Formula, Space group, Method, Result
Zr3NiPt2Ga2Al, No. 38, r²SCAN, R at λ = 450 nm 49 %; R at λ = 550 nm 53 %; R at λ = 633 nm 57 %; R at λ = 650 nm 58 %
TaPd9Zn2, P4/mmm, r²SCAN, average volume of tantalum atoms by Bader partitioning 12.5 Å3; average volume of palladium atoms by Bader partitioning 15.8 Å3; average volume of zinc atoms by Bader partitioning 11.5 Å3
Pd4SnSb12, No. 204, r²SCAN+rVV10, Re(ε) at 633 nm -2.1; imaginary part of the relative permittivity at 633 nm 27
CaRuIrP2, No. 154, r²SCAN, imaginary part of the dielectric constant due to interband transitions at 3 eV 13; imaginary part of the dielectric constant due to interband transitions at 5 eV 8.0
Ta5W4, No. 139, r²SCAN, imaginary part of the dielectric constant due to interband transitions at 3 eV 19; imaginary part of the dielectric constant due to interband transitions at 5 eV 17
Y2IrPt3Ge4, No. 115, r²SCAN, small-sphere absorption in water over the 400–700 nm range 18 μm²/μm³; small-sphere absorption in water over the 700–1350 nm range 6.0 μm²/μm³
MnGeF6, No. 14, r²SCAN+U, average on-site plus induced spin moment μs per Mn 5 μ_B
Ni3VSe2S2, No. 35, r²SCAN, bulk elastic modulus 48 GPa
La2Rh3CuGa4, P-4m2, r²SCAN, L* 81; a* value -4; CIELAB b* 3; CIELAB chroma 5
BaPt4Al6, No. 187, r²SCAN, density of states at the Fermi energy including spin-orbit interaction 0.35 per eV per atom
ZrCo4Sn, No. 216, r²SCAN+SOC, Zr orbital moment for magnetization along the a axis -0.015 μ_B; Co orbital moment for magnetization along the a axis 0.083 μ_B; Sn orbital moment for magnetization along the a axis -0.002 μ_B
Mg4CdS5, No. 156, r²SCAN, conduction-band effective mass 0.40 m_0
Na3RhH6, No. 62, r²SCAN, volume 11.5 Å³/atom
PtZnGa, No. 131, r²SCAN, bulk elastic modulus 127 GPa
Pd5In2Sb, No. 139, r²SCAN, E_f -0.46 eV per atom
Re2SCl12, No. 11, r²SCAN+rVV10, electron effective mass me* along the b direction 19 m_0; effective electron mass at 16° to the [101] direction 24 m_0; effective electron mass at 14° to the [10−1] direction 36 m_0